Computed values

* BiSb2ScSn2Te8, 2D slab: GGA-PBE (remark: doubtful: it includes the strain energy of another functional's geometry) mixing energy relative to isostructural SnBiSbTe4 and SnScSbTe4 sheets 2.239 meV per atom